[WC] NiAs-type ScTe, substitutional W on the Sc site, 25% W doping: density of states within about 0.4 eV of the Fermi level = 0.793 states/eV per atom
[HSE] GeSb2Te4 (Pbam), neutral Sb antisite on the Ge site, 28-atom supercell, referenced to the pure elements (remark: doubtful: it includes the strain energy of another functional's geometry): formation energy = 0.32 eV
[MS1] Hf2Zr2TaS10 (P-3m1), neutral S-site vacancy (site 1 of 5), supercell size: 45 atoms: density of states within about 0.4 eV of the Fermi level = 0.319 states/eV per atom
[HSE] VAgAl2 (P4/mmm), (110) surface, 9.7 Å film (remark: doubtful: it includes the strain energy of another functional's geometry): surface energy = 1.56 J/m²
[LDA] TiMo3Se2Te6 (P3m1), neutral Mo-site vacancy (site 3 of 3), 36-atom supercell, referenced to the pure elements (remark: doubtful: it includes the strain energy of another functional's geometry): formation energy = 3.38 eV
[r²SCAN] Ca2Au3InGa4 (P-4m2), Tl substituting for In, 1 in 4: substitution energy = 0.67 eV
[HSE] In5GaP4As2 (P-4m2), Mg substituting for In (next to 2 As and 2 P), 1 in 10 (remark: doubtful: it includes the strain energy of another functional's geometry): substitution energy = 0.40 eV
[GGA-PBEsol] (010)-oriented LaRh6In5 surface (Cmmm), 20.4-Å-thick slab: work function = 4.65 eV
[HISS] Mg2LaSnGe, (100) thin film, film thickness ~9 Å: calculated band gap = 0.00 eV
[SevenNet-l3i5 (machine-learned potential)] CaZnGe (P-62m): formation energy = -0.50 eV per atom
[HSE] ScMnS2 (P4/mmm): magnetic moment = 1.07 μB per atom
[BEEF-vdW] HfNi2Si2 (I4/mmm), substitutional Ge on the Si site, substitution level 1/18: density of states within about 0.4 eV of the Fermi level = 0.543 states/eV per atom